According to r²SCAN, tetragonal SrIr2SnSb (P4/nmm) has a principal component of the electric field gradient at the strontium site of 2.51 ×10²¹ V/m², an asymmetry parameter η of the Sr EFG tensor of 0.00, a magnitude of CQ(Sr) of 18.5 MHz, a highest NQR transition frequency for Sr of 3.09 MHz, a principal component of the electric field gradient at the tin site of -9.60 ×10²¹ V/m² and an asymmetry parameter η of the Sn EFG tensor of 0.00.
According to r²SCAN, triclinic Sr4Pd4O11 (P1) has a formation energy relative to the convex hull of 94 meV atom⁻¹, an energy of cohesion of 4.48 eV atom⁻¹ and a ρ of 6.38 g/cm3.
According to r²SCAN, SrCa2Zn2 (Cmmm) has an ε1 at 633 nm of -10 and an optical dielectric constant (imaginary part, 633 nm) of 6.1.
At the r2SCAN+U level, CoPdO3 (R-3) shows a bulk modulus divided by modulus of rigidity of 2.75, a vl of 6.47 km s⁻¹, a shear-wave speed cs of 3.21 km s⁻¹, an average elastic wave velocity vm of 3.60 km s⁻¹, a Debye characteristic temperature of 489 K and a κL,min of 1.5 W/m-K.